formula & space group & case & functional & conduction band minimum below the vacuum level [eV] \\
\hline
CsBF₄ (cesium tetrafluoroborate) & Pnma & (0 0 1) face, 11.5 Å thick & DFT-PBEsol & 0.97 \\